Computed values

DFT (r2SCAN) predicts that tetragonal TaMn2FeC (space group P4/mmm) has a shear modulus of 142 GPa, a modulus of elasticity of 351 GPa, a negative ratio of transverse to axial strain of 0.23, a crystal density of 10.6 g/cm^3, an inverse volume compressibility of 218 GPa and a universal anisotropy index A^U of 0.13.